crystal  space group  theory  remark  magnetization M [μ_B/atom]
Chevrel-phase SrMo<sub>6</sub>S<sub>8</sub>  -  r²SCAN  -  0.1
CsFe<sub>2</sub>O<sub>4</sub>  P6<sub>3</sub>22  r²SCAN  -  0.0
CsBi(SO4)2  P-3  r²SCAN  -  0.0
GdAg<sub>4</sub>Zn  F-43m  r²SCAN  -  0.0
Na<sub>4</sub>NbS<sub>2</sub>F<sub>3</sub>  P3m1  HSE06+D3  -  0.0
BaSiO<sub>2</sub>S  P2<sub>1</sub>2<sub>1</sub>2<sub>1</sub>  r2SCAN+rVV10  -  0.0
BaSbO3  Fm-3m  r²SCAN  -  0.0
perovskite ScVO<sub>3</sub>  -  r2SCAN+rVV10  the magnetic order is undecided  0.4